| Crystal | Space group | System | Method | Density of states N(E) averaged over approximately EF ± 0.2 eV [states/eV per atom] |
|---|---|---|---|---|
| W6Mo | Fmmm | (001) surface, 15.6 Å film | DFT-HSE06 | 0.468 |